First-principles data

AlSb(100) surface (P4_2/mnm), film 7.5 angstroms in thickness
functional: HSE06
remark: doubtful: it includes the strain energy of another functional's geometry
surface energy: 0.21 J/m2

MgZrPtPd (F-43m)
functional: r2SCAN+D3(BJ)+SOC
density of states within about 0.2 eV of the Fermi level: 0.572 states/eV per atom
mean Fermi velocity: 5.383 10⁵ m/s

ordered Pt3Si0.5Ge0.5 (I-42m)
functional: r2SCAN+SOC
volume: 15.0 Å³/atom

AlMo3W2N6 (P3m1), V_W^× center (site 1 of 2), 48-atom supercell, elemental reference states
functional: r2SCAN-L
remark: doubtful: it includes the strain energy of another functional's geometry
defect formation energy: 0.56 eV

TiRhPtAu (I-4m2), (100) surface, 9.9 Å film
functional: PBEsol
surface energy: 2.32 J/m2

Ga6Ti (P6_3/mmc), Ti_Ga^× center (site 1 of 2), 28-atom host supercell
functional: HISS
remark: doubtful: the average over energy may be far from the value at the Fermi level itself, and can even change the other way
density of states within about 0.4 eV of the Fermi level: 0.280 states/eV per atom

ZrPt3S2Se6 (P3m1), neutral Li interstitial, 36-atom cell, from the pure elements
functional: r2SCAN+D3(BJ)
defect formation energy: -1.69 eV

InBi3S6 (Cm), Se_S center (site 3 of 6), substitution level 1/18
functional: r2SCAN
remark: doubtful: it includes the strain energy of another functional's geometry
substitution energy: -0.01 eV